First-principles data

When a surface O atom (bonded to H and Ge, and to Hf of the adsorbate; level with the adsorbate-free surface's top heavy atom; one of 2 alike) beside intact adsorbed HfCl4 on germanium (100) surface (2×1) whose dimers each carry one hydrogen atom and one OH group, with all the groups on the same side of the row (surface coverage 0.78 nm⁻²) is calculated with r²SCAN+rVV10 (remark: at best metastable, as a reacted form is lower), the r(O-H) is 0.97 Å, the r(O-Ge) is 1.85 Å and the d(O–Hf_ads) is 2.29 Å. When the surface reaction SiH2I_ads → SiH2_ads + I_ads on CoSi2(110), Co/Si termination is calculated with r²SCAN+rVV10//rev-vdW-DF2 (remark: not checked against measurements), the reaction energy for separately adsorbed reactants and products is -0.53 eV.